{"compound": "monoclinic hafnium dioxide", "space_group": "P21/c, #14", "system": "Li on the Hf site, charge state -1, C1 symmetry", "method": "HSE06 at r²SCAN's lattice", "mean distance from Li to 2 O neighbours (for the defect's Li) [Å]": 1.975, "bond length O-O (at the defect) [Å]": 1.454}